* indium gallium oxide (amorphous, 3 In per 1 Ga), In atom (bonded to 5 O; 3.21 Å from the defect) at an O vacancy (charge +2; the missing O was bonded to 4 In; nearest metals In at 2.4 Å, In at 2.5 Å, In at 2.6 Å, In at 3.1 Å and In at 3.2 Å): LAK on r2SCAN geometries (remark: such values missed their lab check, which had only other elements; a learned potential made the glass; includes a lasting rearrangement of the glass) ¹¹⁵In nuclear quadrupole coupling constant (C_Q) 171 MHz
* glassy InGaZnO4, In atom (bonded to 6 O at 2.13 to 2.20 Å), defect-free, quenched sample 7: HSE06 on r2SCAN geometries (remark: such values missed their lab check, which had only other elements; a learned potential made the glass) ¹¹⁵In nuclear quadrupole coupling constant (C_Q) 201 MHz
* amorphous indium gallium zinc oxide with an atomic ratio of In:Ga:Zn = 2:1:1, In atom (bonded to 6 O at 2.10 to 2.37 Å), defect-free, quenched sample 5: r2SCAN with semicore states (remark: such values missed their lab check, which had only other elements; a learned potential made the glass) ¹¹⁵In nuclear quadrupole coupling constant (C_Q) -232 MHz
* amorphous indium gallium zinc oxide with an atomic ratio of In:Ga:Zn = 3:1:1, In atom (bonded to 5 O; 3.26 Å from the defect) at an O vacancy holding two H (charge 0; as two H on metals; the missing O was bonded to 3 In and 1 Ga; nearest metals Ga at 1.8 Å, In at 2.3 Å, In at 2.7 Å, In at 2.7 Å and In at 3.4 Å): HSE06 on r2SCAN geometries (remark: such values missed their lab check, which had only other elements; a learned potential made the glass) ¹¹⁵In nuclear quadrupole coupling constant (C_Q) 161 MHz
* amorphous indium gallium zinc oxide with an atomic ratio of In:Ga:Zn = 5:1:6, In atom (with a share of the trapped electrons; neighbours O at 2.15, 2.17 and 2.18 Å; nearest metal Zn at 2.67 Å; 4.34 Å from the defect) at interstitial H (charge -1; as a hydroxyl; nearest metals In at 2.6 Å, In at 2.7 Å, In at 2.7 Å, Zn at 2.8 Å and Ga at 2.9 Å): HSE06 on r2SCAN geometries (remark: such values missed their lab check, which had only other elements; a learned potential made the glass; metals trap two of the electrons, and in HSE06 such forms are almost never as stable as charge +1; includes a lasting rearrangement of the glass) ¹¹⁵In nuclear quadrupole coupling constant (C_Q) 391 MHz, quadrupole asymmetry parameter η 0.83
* amorphous indium gallium zinc oxide with an atomic ratio of In:Ga:Zn = 4:2:3, In atom (bonded to 5 O; 3.20 Å from the defect) at interstitial H (charge -1; as H on metal; nearest metals In at 1.9 Å, In at 1.9 Å, Ga at 2.8 Å, Ga at 2.9 Å and In at 3.2 Å): LAK on r2SCAN geometries (remark: such values missed their lab check, which had only other elements; a learned potential made the glass; usually not the lowest form at this charge) ¹¹⁵In nuclear quadrupole coupling constant (C_Q) 197 MHz
* glassy In2O3, In atom (bonded to 5 O; 3.64 Å from the defect) at an O vacancy (charge +2; the missing O was bonded to 3 In; nearest metals In at 2.2 Å, In at 2.4 Å, In at 2.6 Å, In at 3.2 Å and In at 3.6 Å): r2SCAN (remark: such values missed their lab check, which had only other elements; a learned potential made the glass) ¹¹⁵In nuclear quadrupole coupling constant (C_Q) -231 MHz, quadrupole asymmetry parameter η 0.63
* amorphous In-Zn oxide (In:Zn = 1:1), In atom (bonded to 5 O at 2.08 to 2.33 Å), defect-free, quenched sample 3: LAK on r2SCAN geometries (remark: such values missed their lab check, which had only other elements; a learned potential made the glass; the sign means little, as η is near 1) ¹¹⁵In nuclear quadrupole coupling constant (C_Q) -283 MHz